| formula | space group | method | remark | result |
|---|---|---|---|---|
| NaSm<sub>3</sub>SiS<sub>7</sub> | P6<sub>3</sub>, #173 | HSE06 | 4f levels left out | calculated band gap 2.9 eV |
| ZrIr<sub>3</sub>B<sub>4</sub> | P6<sub>3</sub>/m, #176 | r2SCAN | - | colour CIELAB (L*) 75; colour CIELAB (a*) -2; colour CIELAB (b*) 3; colour CIELAB (C*) 3 |
| MgAg<sub>2</sub>Ga<sub>6</sub> | P6/mmm, #191 | r2SCAN | - | volume 18 Å³/atom |
| Nd<sub>2</sub>ThPN<sub>5</sub> | I4/mcm, #140 | r2SCAN | - | distance to the next valence band 0.00 eV |
| AgMnAs<sub>2</sub>O<sub>7</sub> | C2, #5 | r2SCAN+U | - | mean electron mass 2.30 m_e |
| Au<sub>3</sub>Sn<sub>2</sub> | P-3m1, #164 | r2SCAN | - | width of hyperbolic range 0.00 eV; mean interband ε2 from 800 to 2500 nm 48 |
| Ca<sub>3</sub>La<sub>2</sub>Ru<sub>2</sub> | C2/m, #12 | r2SCAN | - | absorption of a small sphere in water (400 to 700 nm) 20 μm²/μm³; absorption of a small sphere in water (700 to 1350 nm) 5.5 μm²/μm³ |
| KAg2NbSe4 | Ama2 | HSE06 | - | calculated band gap 2.1 eV |
| Na<sub>4</sub>Pu<sub>3</sub>AsS<sub>8</sub> | R-3m, #166 | r2SCAN | - | magnetisation 0.48 T |
| Y<sub>2</sub>NiGa<sub>3</sub> | P3m1, #156 | r2SCAN | - | nearest neighbours (Ni–Ga) 2.46 Å; nearest neighbours (Ga–Ga) 2.51 Å; nearest neighbours (Y–Ni) 2.89 Å; nearest neighbours (Y–Ga) 2.98 Å |
| CuAgAu<sub>4</sub> | C2/m, #12 | r2SCAN | - | elastic constant (C46) 1.6 GPa |
| Cs<sub>3</sub>PO<sub>4</sub> | Pnma, #62 | r2SCAN | - | elastic constant (C44) 15.2 GPa; elastic constant (C55) 14.4 GPa; elastic constant (C66) 17.4 GPa |